Task: estimate the r2SCAN+U result for Na3Li3CoF8 [C2/m, No. 12].
Answer: electrons per atom (filled shells, Co 3d) 7.2, band centre from the valence band top (filled shells, Co 3d) -2.15 eV, electrons per atom (filled shells, F 2p) 5.8 and band centre from the valence band top (filled shells, F 2p) -3.58 eV

Task: estimate the DFT (r2SCAN) result for TiNi6Pd [P4/mmm, No. 123].
Answer: electrons per atom (filled shells, Ti 3d) 2.9, band centre from the Fermi level (filled shells, Ti 3d) -2.72 eV, electrons per atom (filled shells, Ni 3d) 8.8, band centre from the Fermi level (filled shells, Ni 3d) -2.03 eV, electrons per atom (filled shells, Pd 4d) 9.4 and band centre from the Fermi level (filled shells, Pd 4d) -3.47 eV

Q: What does DFT (r2SCAN) give for Zn8Ga6Al [R-3]?
A: The electrons per atom (filled shells, Zn 3d) is 10, the band centre from the Fermi level (filled shells, Zn 3d) is -7.70 eV, the electrons per atom (filled shells, Ga 4s) is 1.3, the band centre from the Fermi level (filled shells, Ga 4s) is -6.03 eV, the electrons per atom (filled shells, Ga 4p) is 2.5 and the band centre from the Fermi level (filled shells, Ga 4p) is -4.17 eV.

Task: estimate the r2SCAN+rVV10 result for KTlCaCl6 [P-31c, No. 163].
Answer: electrons per atom (filled shells, K 3p) 6.0, band centre from the valence band top (filled shells, K 3p) -10.75 eV, electrons per atom (filled shells, Tl 6s) 1.0, band centre from the valence band top (filled shells, Tl 6s) -5.26 eV, electrons per atom (filled shells, Tl 6p) 1.3 and electrons per atom (filled shells, Cl 3p) 5.6

Q: What does r2SCAN+rVV10 give for C18H12N4O4 [P-1]?
A: The electrons per atom (filled shells, C 2p) is 2.6, the band centre from the valence band top (filled shells, C 2p) is -5.46 eV, the electrons per atom (filled shells, H 1s) is 0.7, the band centre from the valence band top (filled shells, H 1s) is -5.67 eV, the electrons per atom (filled shells, O 2p) is 4.5 and the band centre from the valence band top (filled shells, O 2p) is -5.19 eV.

Task: estimate the DFT (r2SCAN) result for Sr5In2Sn [I4/mcm, No. 140].
Answer: electrons per atom (filled shells, In 5s) 1.5, band centre from the Fermi level (filled shells, In 5s) -5.22 eV, electrons per atom (filled shells, In 5p) 3.2, band centre from the Fermi level (filled shells, In 5p) -1.09 eV, electrons per atom (filled shells, Sn 5s) 1.7 and band centre from the Fermi level (filled shells, Sn 5s) -6.66 eV

Task: estimate the DFT (r2SCAN) result for Ba8Au2In3 [Cmmm, No. 65].
Answer: electrons per atom (filled shells, Ba 5p) 6.0, band centre from the Fermi level (filled shells, Ba 5p) -14.45 eV, electrons per atom (filled shells, Au 5d) 9.8, band centre from the Fermi level (filled shells, Au 5d) -4.58 eV, electrons per atom (filled shells, In 5s) 1.6 and band centre from the Fermi level (filled shells, In 5s) -4.96 eV

Q: What does DFT (r2SCAN) give for Sc2CoPd [Fm-3m, No. 225]?
A: The electrons per atom (filled shells, Sc 3d) is 1.9, the band centre from the Fermi level (filled shells, Sc 3d) is -2.17 eV, the electrons per atom (filled shells, Co 3d) is 7.8, the band centre from the Fermi level (filled shells, Co 3d) is -2.13 eV, the electrons per atom (filled shells, Pd 4d) is 9.2 and the band centre from the Fermi level (filled shells, Pd 4d) is -4.00 eV.

Task: estimate the DFT (r2SCAN) result for Mg3Pd12Al [P4/mmm, No. 123].
Answer: electrons per atom (filled shells, Pd 4d) 9.4, band centre from the Fermi level (filled shells, Pd 4d) -2.63 eV, electrons per atom (filled shells, Al 3p) 1.9 and band centre from the Fermi level (filled shells, Al 3p) -3.92 eV

Q: What does r2SCAN+U give for Na2Ni(SO4)2·4H2O [P21/c]?
A: The electrons per atom (filled shells, O 2p) is 5.0 and the band centre from the valence band top (filled shells, O 2p) is -3.23 eV.

Q: What does r2SCAN+rVV10 give for C26H24Cl2CoN4O8 [P-1, No. 2]?
A: The electrons per atom (filled shells, N 2p) is 3.6, the band centre from the valence band top (filled shells, N 2p) is -5.94 eV, the electrons per atom (filled shells, H 1s) is 0.6, the band centre from the valence band top (filled shells, H 1s) is -7.22 eV, the electrons per atom (filled shells, Co 3d) is 7.2 and the band centre from the valence band top (filled shells, Co 3d) is -1.77 eV.

Q: What does r2SCAN+rVV10 give for Li2MgSnBr6 [R3, No. 146]?
A: The electrons per atom (filled shells, Sn 5s) is 2.0, the band centre from the valence band top (filled shells, Sn 5s) is -4.76 eV, the electrons per atom (filled shells, Sn 5p) is 1.4, the electrons per atom (filled shells, Br 4p) is 5.6 and the band centre from the valence band top (filled shells, Br 4p) is -2.23 eV.

Task: estimate the DFT (r2SCAN) result for ScMg6Ag [P4/mmm, No. 123].
Answer: electrons per atom (filled shells, Sc 3d) 2.3, band centre from the Fermi level (filled shells, Sc 3d) -0.96 eV, electrons per atom (filled shells, Ag 4d) 9.9 and band centre from the Fermi level (filled shells, Ag 4d) -5.24 eV

Task: estimate the DFT (r2SCAN) result for K2MgPb [Cmcm, No. 63].
Answer: electrons per atom (filled shells, K 3p) 6.0, band centre from the valence band top (filled shells, K 3p) -15.31 eV, electrons per atom (filled shells, Pb 6s) 1.8, band centre from the valence band top (filled shells, Pb 6s) -8.03 eV, electrons per atom (filled shells, Pb 6p) 4.0 and band centre from the valence band top (filled shells, Pb 6p) -0.90 eV

Task: estimate the DFT (r2SCAN) result for CaBi2Al2O7 [R32, No. 155].
Answer: electrons per atom (filled shells, Al 3p) 0.7, band centre from the valence band top (filled shells, Al 3p) -2.94 eV, electrons per atom (filled shells, Bi 6s) 1.6, band centre from the valence band top (filled shells, Bi 6s) -7.76 eV, electrons per atom (filled shells, Bi 6p) 1.5 and band centre from the valence band top (filled shells, Bi 6p) -2.80 eV

Task: estimate the DFT (r2SCAN) result for Sc3Pd2PtGa3 [P-62m, No. 189].
Answer: electrons per atom (filled shells, Ga 4s) 1.2, band centre from the Fermi level (filled shells, Ga 4s) -6.58 eV, electrons per atom (filled shells, Ga 4p) 2.4 and band centre from the Fermi level (filled shells, Ga 4p) -2.78 eV

Task: estimate the DFT (r2SCAN) result for PdCu2Al4 [I4/mmm].
Answer: electrons per atom (filled shells, Pd 4d) 9.4, band centre from the Fermi level (filled shells, Pd 4d) -4.84 eV, electrons per atom (filled shells, Cu 3d) 9.7, band centre from the Fermi level (filled shells, Cu 3d) -4.29 eV, electrons per atom (filled shells, Al 3p) 2.4 and band centre from the Fermi level (filled shells, Al 3p) -4.13 eV

Task: estimate the DFT (r2SCAN) result for SrCaLa2Ir [P4/mmm].
Answer: electrons per atom (filled shells, La 5d) 2.3, band centre from the Fermi level (filled shells, La 5d) -1.68 eV, electrons per atom (filled shells, La 4f) 0.2, band centre from the Fermi level (filled shells, La 4f) -1.97 eV, electrons per atom (filled shells, Ir 5d) 8.1 and band centre from the Fermi level (filled shells, Ir 5d) -2.78 eV

Task: estimate the DFT (r2SCAN) result for TaZnGa [Amm2, No. 38].
Answer: electrons per atom (filled shells, Ta 5d) 4.3, band centre from the Fermi level (filled shells, Ta 5d) -2.09 eV, electrons per atom (filled shells, Zn 3d) 9.9, band centre from the Fermi level (filled shells, Zn 3d) -7.94 eV, electrons per atom (filled shells, Ga 4s) 1.1 and band centre from the Fermi level (filled shells, Ga 4s) -7.95 eV

Task: estimate the DFT (r2SCAN) result for Zr8ON2 [C2/m, No. 12].
Answer: electrons per atom (filled shells, Zr 4d) 2.9, band centre from the Fermi level (filled shells, Zr 4d) -1.77 eV, electrons per atom (filled shells, O 2p) 4.8, band centre from the Fermi level (filled shells, O 2p) -7.08 eV, electrons per atom (filled shells, N 2p) 4.1 and band centre from the Fermi level (filled shells, N 2p) -4.74 eV

Task: estimate the DFT (r2SCAN) result for Ta4GeC2As [P-6m2].
Answer: electrons per atom (filled shells, C 2p) 3.3, band centre from the Fermi level (filled shells, C 2p) -5.26 eV, electrons per atom (filled shells, As 4s) 1.5, band centre from the Fermi level (filled shells, As 4s) -12.41 eV, electrons per atom (filled shells, As 4p) 3.7 and band centre from the Fermi level (filled shells, As 4p) -4.49 eV

Q: What does DFT (r2SCAN) give for ZrNbSi2 [Pmc21]?
A: The electrons per atom (filled shells, Zr 4d) is 3.3, the band centre from the Fermi level (filled shells, Zr 4d) is -2.88 eV, the electrons per atom (filled shells, Nb 4d) is 4.5, the band centre from the Fermi level (filled shells, Nb 4d) is -2.72 eV, the electrons per atom (filled shells, Si 3p) is 2.8 and the band centre from the Fermi level (filled shells, Si 3p) is -4.29 eV.

Task: estimate the DFT (r2SCAN) result for Zr4ZnIn [C2/m, No. 12].
Answer: electrons per atom (filled shells, Zr 4d) 3.2, band centre from the Fermi level (filled shells, Zr 4d) -1.24 eV, electrons per atom (filled shells, Zn 3d) 9.9, band centre from the Fermi level (filled shells, Zn 3d) -7.04 eV, electrons per atom (filled shells, In 5s) 1.2 and band centre from the Fermi level (filled shells, In 5s) -5.99 eV

Q: What does DFT (r2SCAN) give for Y2Zn3In [Fmmm, No. 69]?
A: The electrons per atom (filled shells, In 5p) is 3.1 and the band centre from the Fermi level (filled shells, In 5p) is -2.17 eV.